Simulation summary

BEEF-vdW run on RuNi3Cu2 (space group P3m1), (11-20) surface, 7.6 Å film finished: work function = 4.63 eV
GGA-PBEsol run on RuMnCrSb(110) (space group F-43m, cubic), slab thickness = 8.6 Å (remark: doubtful) finished: work function = 4.45 eV
SOGGA run on CuRuMo2(110) (space group P4mm, tetragonal), slab thickness = 9.0 Å finished: work function = 4.82 eV
GGA-PBEsol run on AuV4AsN2(11-20) (space group P-6m2, hexagonal), slab thickness = 4.5 Å finished: work function = 4.38 eV